Computed values

Within DFT-HSE06, a two-dimensional (2D) nanosheet of tungsten disulfide is found to have an electron affinity χ of 3.57 eV. Within DFT-PBE, a two-dimensional (2D) nanosheet of gold(I) chloride (remark: doubtful) is found to have an electron affinity χ of 3.57 eV. Within DFT-HSE06, a two-dimensional (2D) nanosheet of germanium selenide is found to have an electron affinity χ of 3.17 eV. Within DFT (LDA), a two-dimensional (2D) nanosheet of GeSb2Se4 (remark: doubtful) is found to have an electron affinity χ of 5.11 eV. Within DFT-PBEsol, a sheet of PbSnNF (-1.2% biaxial strain in its plane) is found to have an electron affinity χ of 5.07 eV. A two-dimensional (2D) nanosheet of GeBi2Te4 was studied in PW91, where its electron affinity χ equals 4.18 eV. A two-dimensional (2D) nanosheet of BiSbSe3 (+2% equibiaxial in-plane strain) was studied in DFT-r2SCAN (remark: doubtful), where its electron affinity χ equals 5.24 eV. A two-dimensional (2D) nanosheet of GaSbS3 was studied in DFT-PBE, where its electron affinity χ equals 4.69 eV. A sheet of HfSe2 was studied in DFT-HSE06, where its electron affinity χ equals 4.78 eV. Within DFT-PBE, a two-dimensional (2D) nanosheet of Sn2GeS6 is found to have an electron affinity χ of 5.40 eV. Within DFT-PBEsol, a two-dimensional (2D) nanosheet of zirconium nitride bromide is found to have an electron affinity χ of 4.63 eV. A sheet of Hf3ZrSe8 (+2.25% biaxial strain in its plane) was studied in WC, where its electron affinity χ equals 5.10 eV. A two-dimensional (2D) nanosheet of BiSbTe3 (+3% equibiaxial in-plane strain) was studied in DFT-r2SCAN (remark: doubtful), where its electron affinity χ equals 4.84 eV. A sheet of ZnO was studied in DFT-HSE06, where its electron affinity χ equals 3.20 eV. Within HSE06@PBE, a two-dimensional (2D) nanosheet of ordered MoS0.5Se1.5 (+3% uniaxial strain along the shortest lattice vector, other dimensions fixed) (remark: doubtful) is found to have an electron affinity χ of 3.47 eV. A sheet of ZrSn3S8 (+2.4% biaxial strain in its plane) was studied in DFT-HSE06, where its electron affinity χ equals 5.74 eV.